DD-RSH-CAM predicts that Mo on Al's site in AlSb in F-43m has a distance between Mo and its nearest neighbor Sb in the +1 charge state of 2.68 angstrom, an off-center distance of the Mo dopant, charge state +1 of 0.13 angstrom, a distance between Mo and its nearest neighbor Sb in the 0 charge state of 2.70 angstrom, an off-center distance of the Mo dopant, charge state 0 of 0.08 angstrom, a distance between Mo and its nearest neighbor Sb in the -1 charge state of 2.72 angstrom and an off-center distance of the Mo dopant, charge state -1 of 0.01 angstrom.